First-principles data

Rb2PtTe2 (Immm); r2SCAN+rVV10 and r2SCAN; strongest infrared line 181 cm-1; strongest infrared line's intensity 52.7 km/mol; total infrared intensity 198 km/mol; highest polar longitudinal frequency 185 cm-1
Ba3Al2F12 (Pnnm); r²SCAN; strongest infrared line 590 cm-1; strongest infrared line's intensity 698 km/mol; total infrared intensity 4776 km/mol; highest polar longitudinal frequency 701 cm-1
ScCrN2 (R-3m); r2SCAN and HSE06; strongest infrared line 490 cm-1; strongest infrared line's intensity 3888 km/mol; total infrared intensity 6161 km/mol; highest polar longitudinal frequency 718 cm-1
ThTi2O6 (thorium titanate) (C2/c, no. 15); r²SCAN; strongest infrared line 276 cm-1; strongest infrared line's intensity 2583 km/mol; total infrared intensity 13854 km/mol; highest polar longitudinal frequency 815 cm-1
YCuW2O8 (P2/c, no. 13); r²SCAN; strongest infrared line 760 cm-1; strongest infrared line's intensity 2581 km/mol; total infrared intensity 11349 km/mol; highest polar longitudinal frequency 889 cm-1
RuP3 (P-1, no. 2); r²SCAN; strongest infrared line 311 cm-1; strongest infrared line's intensity 411 km/mol; total infrared intensity 1812 km/mol; highest polar longitudinal frequency 508 cm-1
Ta2O5 (tantalum pentoxide) (Pbam, no. 55); r²SCAN; strongest infrared line 624 cm-1; strongest infrared line's intensity 3407 km/mol; total infrared intensity 11431 km/mol; highest polar longitudinal frequency 1025 cm-1
Ag4ZrSe4 (I-42m, no. 121); r2SCAN+rVV10 and r2SCAN; strongest infrared line 269 cm-1; strongest infrared line's intensity 354 km/mol; total infrared intensity 682 km/mol; highest polar longitudinal frequency 279 cm-1
C18H28FeN14O2Se2 (P-1, no. 2); r2SCAN+rVV10 and r2SCAN; strongest infrared line 3526 cm-1; strongest infrared line's intensity 2130 km/mol; total infrared intensity 9759 km/mol; highest polar longitudinal frequency 3648 cm-1
Sr2DyMoO6 (P2_1/c, no. 14); r2SCAN+U and HSE06; strongest infrared line 530 cm-1; strongest infrared line's intensity 1579 km/mol; total infrared intensity 12138 km/mol; highest polar longitudinal frequency 730 cm-1
BaCa6V4O17 (R-3m); r²SCAN; strongest infrared line 828 cm-1; strongest infrared line's intensity 5365 km/mol; total infrared intensity 19888 km/mol; highest polar longitudinal frequency 947 cm-1
Rb2MnBr4 (I4/mmm); r2SCAN+U+rVV10 and HSE06; strongest infrared line 185 cm-1; strongest infrared line's intensity 284 km/mol; total infrared intensity 708 km/mol; highest polar longitudinal frequency 216 cm-1
BaSn(AsO4)2 (P-3); r²SCAN; strongest infrared line 830 cm-1; strongest infrared line's intensity 2781 km/mol; total infrared intensity 6819 km/mol; highest polar longitudinal frequency 925 cm-1
NbN (niobium nitride) (I4_1md, no. 109); r²SCAN; strongest infrared line 514 cm-1; strongest infrared line's intensity 553 km/mol; total infrared intensity 998 km/mol; highest polar longitudinal frequency 564 cm-1
Ruddlesden-Popper cesium tetrachlorocadmate; r2SCAN+rVV10 and r2SCAN; strongest infrared line 249 cm-1; strongest infrared line's intensity 211 km/mol; total infrared intensity 815 km/mol; highest polar longitudinal frequency 269 cm-1
Sr3Al2N4 (C2/c, no. 15); r²SCAN; strongest infrared line 500 cm-1; strongest infrared line's intensity 1374 km/mol; total infrared intensity 9147 km/mol; highest polar longitudinal frequency 741 cm-1
Ca2ZnF6 (P2_1/c, no. 14); r²SCAN; strongest infrared line 346 cm-1; strongest infrared line's intensity 438 km/mol; total infrared intensity 2240 km/mol; highest polar longitudinal frequency 502 cm-1
TiTa3O6 (R-3, no. 148); r2SCAN+U; strongest infrared line 650 cm-1; strongest infrared line's intensity 5179 km/mol; total infrared intensity 14500 km/mol; highest polar longitudinal frequency 752 cm-1
K3Ta3O6(BO3)2 (P-62m, no. 189); r²SCAN; strongest infrared line 1241 cm-1; strongest infrared line's intensity 6401 km/mol; total infrared intensity 33864 km/mol; highest polar longitudinal frequency 1417 cm-1
Bi3ScO6 (P2_1/c, no. 14); r²SCAN; strongest infrared line 313 cm-1; strongest infrared line's intensity 2217 km/mol; total infrared intensity 12499 km/mol; highest polar longitudinal frequency 596 cm-1
wolframite-type nickel molybdate (P2/c, no. 13); PBEsol+U; strongest infrared line 553 cm-1; strongest infrared line's intensity 1784 km/mol; total infrared intensity 6978 km/mol; highest polar longitudinal frequency 873 cm-1
Ni(N2H4)3(NO3)2 (P-3c1, no. 165); r2SCAN+rVV10 and HSE06; strongest infrared line 1370 cm-1; strongest infrared line's intensity 2172 km/mol; total infrared intensity 9419 km/mol; highest polar longitudinal frequency 3452 cm-1
Cs3Mo2Cl9 (P63/mmc); r2SCAN+U+rVV10 and HSE06; strongest infrared line 321 cm-1; strongest infrared line's intensity 552 km/mol; total infrared intensity 1298 km/mol; highest polar longitudinal frequency 340 cm-1
PbFCl-type barium hydride bromide; r2SCAN+rVV10 and r2SCAN; strongest infrared line 731 cm-1; strongest infrared line's intensity 2381 km/mol; total infrared intensity 3498 km/mol; highest polar longitudinal frequency 970 cm-1
AgPS2 (C2/c, no. 15); r²SCAN; strongest infrared line 385 cm-1; strongest infrared line's intensity 290 km/mol; total infrared intensity 867 km/mol; highest polar longitudinal frequency 500 cm-1
NaAlI4 (sodium tetraiodoaluminate) (Pnma, no. 62); r2SCAN+rVV10 and r2SCAN; strongest infrared line 314 cm-1; strongest infrared line's intensity 228 km/mol; total infrared intensity 855 km/mol; highest polar longitudinal frequency 367 cm-1
K2PbO3 (potassium plumbate) (Cmc2_1, no. 36); r²SCAN; strongest infrared line 365 cm-1; strongest infrared line's intensity 739 km/mol; total infrared intensity 2437 km/mol; highest polar longitudinal frequency 617 cm-1
Cs2Li3GaO4 (Ibam); r²SCAN; strongest infrared line 537 cm-1; strongest infrared line's intensity 828 km/mol; total infrared intensity 4497 km/mol; highest polar longitudinal frequency 647 cm-1
NaZnSiO3(OH) (P212121); r²SCAN; strongest infrared line 2821 cm-1; strongest infrared line's intensity 2780 km/mol; total infrared intensity 6825 km/mol; highest polar longitudinal frequency 2924 cm-1
CrSBr (Pmmn); r2SCAN+rVV10 and HSE06; strongest infrared line 312 cm-1; strongest infrared line's intensity 564 km/mol; total infrared intensity 882 km/mol; highest polar longitudinal frequency 389 cm-1
Ag2InAlO4 (P-3m1, no. 164); r²SCAN; strongest infrared line 572 cm-1; strongest infrared line's intensity 1753 km/mol; total infrared intensity 4797 km/mol; highest polar longitudinal frequency 740 cm-1
HgZn3Se4 (Pmn2_1, no. 31); r2SCAN+rVV10 and r2SCAN; strongest infrared line 186 cm-1; strongest infrared line's intensity 242 km/mol; total infrared intensity 1374 km/mol; highest polar longitudinal frequency 244 cm-1